Compound & Case & Theory & Remark & Mean energy of the third-lowest majority-spin V d level in the conduction band above the valence band edge [eV] & Bottom of the third-lowest majority-spin V d level in the conduction band (above the valence band edge) [eV] & Top of the third-lowest majority-spin V d level in the conduction band (above the valence band edge) [eV] & Fractional occupation of the third-lowest majority-channel V d state in the conduction band [%] & Share on V of the third-lowest majority-spin V d level in the conduction band [%] \\
\hline
V-doped SnO2 (P42/mnm, 4.17% of Sn sites substituted, 1.1×10²¹ cm⁻³) & regularly spaced neutral dopants, constrained to the pristine r2SCAN cell, no SO coupling & LAK on r²SCAN geometries & not checked against measurements & 5.06 & 4.86 & 5.44 & 0.0 & 53 \\